According to PBEsol ΔSCF on r2SCAN+rVV10 geometries, a surface Zn atom (bonded to 3 O, and to Cl of the adsorbate; 1.6 Å below the adsorbate-free surface's top heavy atom) beside intact adsorbed ZnCl2 on bare amorphous InGaZnO4 substrate (surface coverage 0.86 nm⁻²) (remark: its lab check passed, but had no case like this; one small patch, and a learned potential made the glass) has a Zn 2p3/2 chemical shift referenced to the substrate's own Zn 2p3/2 line of 0.63 eV.
At the PBEsol ΔSCF on r2SCAN+rVV10 geometries level, a surface Zn atom (bonded to 3 O; 1.5 Å below the adsorbate-free surface's top heavy atom) beside reacted AlMe2Cl (split into C2H6Al (on O) and Cl (on Zn)) on hydroxylated wurtzite ZnO(0001) (5.6 bridging OH/nm²) (surface coverage 0.92 nm⁻²) (remark: its lab check passed, but had no case like this; the slab has an unscreened polarization field; the slab's own field lowers the top's lines by roughly 0.2 eV against the substrate's; other products may be lower) shows a Zn 2p3/2 chemical shift referenced to the substrate's own Zn 2p3/2 line of 0.67 eV.
At the PBEsol ΔSCF on r2SCAN+rVV10 geometries level, a Zn atom (bonded to 2 C, and to 3 Mo of the surface) of intact adsorbed ZnEt2 on Mo(110) slab with a p(2×1) array of O adatoms in threefold-coordinated hollows (½ monolayer) (surface coverage 0.89 nm⁻²) (remark: not checked against measurements; at best metastable, as a reacted form is lower) shows a core-level Zn 2p3/2 binding-energy shift (relative to Zn bonded to 2 C in gaseous ZnEt2, after adding the adsorbate-free surface's work function) of -1.99 eV.
At the RPBE ΔSCF on r2SCAN+rVV10 geometries level, a Zn atom (bonded to 2 C, and to 2 Si and 2 Ti of the surface) of intact adsorbed ZnEt2 on clean C54-TiSi2(001) (surface coverage 0.64 nm⁻²) (remark: not checked against measurements; the thin slab distorts; the surface is metastable, as it has a lower form) shows a core-level Zn 2p3/2 binding-energy shift (relative to Zn bonded to 2 C in gaseous ZnEt2, after adding the adsorbate-free surface's work function) of -3.13 eV.
According to r2SCAN ΔSCF on r2SCAN+rVV10 geometries, a Zn atom (in C2H5Zn; bonded to C, and to 2 O of the surface) of the adsorbed product of the step O-H* + ZnEt2 → O-ZnEt* + C2H6 on hydroxylated anatase TiO2(001) at a terminal OH coverage of 4.7 nm⁻² (surface coverage 0.78 nm⁻²) (remark: not checked against measurements; the real surface's full reconstruction is left out; the product may have lower forms) has a core-level Zn 2p3/2 binding-energy shift (relative to Zn bonded to 2 C in gaseous ZnEt2) of -1.03 eV, an initial-state part of the Zn 2p3/2 shift (relative to Zn bonded to 2 C in gaseous ZnEt2) of -0.01 eV and a final-state (screening) part of the Zn 2p3/2 shift (relative to Zn bonded to 2 C in gaseous ZnEt2) of -1.02 eV.